Al2TeSe4 (#87), +2% (001) biaxial strain
functional: DD-r²SCANH
computed band gap: 2.38 eV

Sc6Co3InGa2 intermetallic (#65)
functional: PBEsol+DMFT
computed band gap: 0.00 eV

KNaYScS4 (P2/m)
functional: hybrid DFT (HSE06)
computed band gap: 2.99 eV

titanium tantalum silicide (TiTa3Si2) (#42), +1.5% (001) biaxial strain
functional: HSEsol
computed band gap: 0.00 eV